## magnesium indium chromium sulfide Mg2InCr3S8 (R-3m, No. 166), Cl(S) defect (next to 3 Cr and 1 Mg), substituted fraction x = 1/16
r2SCAN+rVV10 results
remark: not the ground state
ΔE_sub: 0.17 eV

## cadmium mercury zinc telluride CdHgZn2Te4 (Cm, No. 8), Bi(Hg) defect, substituted fraction x = 1/4
r2SCAN+SOC results
remark: doubtful: it includes the strain energy of another functional's geometry
ΔE_sub: 1.48 eV

## Mg3Zn5S5Te3 (P3m1), As substituting for S (site 5 of 5), 1 in 15
mBEEF results
remark: doubtful: it includes the strain energy of another functional's geometry
ΔE_sub: 2.07 eV

## intermetallic CoGa4Al (I4/mcm, No. 140), Zn(Al) defect, substituted fraction x = 1/4
LDA results
remark: doubtful: it includes the strain energy of another functional's geometry
ΔE_sub: 0.47 eV

## cubic BAs (F-43m), Au substituting for B, 1 in 27
BEEF-vdW results
ΔE_sub: 3.44 eV

## intermetallic MnRh6Ga (Pmmm, No. 47), Si(Ga) defect, substituted fraction x = 1/4
PBEsol results
ΔE_sub: -0.43 eV

## BSF (P21/m, No. 11), Se(S) defect, substituted fraction x = 1/16
r2SCAN+D3(BJ)-ATM results
remark: doubtful: the cell isn't fully relaxed
ΔE_sub: 0.69 eV

## potassium scandium bismuth selenide K2Sc2Bi2Se (I4/mmm, No. 139), Cl(Se) defect, substituted fraction x = 1/5
r2SCAN+D3(BJ) results
ΔE_sub: -0.07 eV